Computed values

Compound & Method & Remark & Result \\
\hline
amorphous 40.8Al2O3·49.3SiO2·9.9BaO & r2SCAN with HSE06's shift & a learned potential made the glass & calculated Tauc optical gap 6.09 eV; optical constant n at 633 nm 1.604 \\
amorphous 83.7ZrO2·8.7Ta2O5·7.6BaO & r2SCAN+rVV10 & a learned potential made the glass & gravimetric density 5.879 g cm⁻³; modulus of elasticity in tension 117 GPa; cation coordination number (mean) 6.50; average distance between bonded atoms 2.178 Å; energy of formation from the elements -3.54 eV per atom \\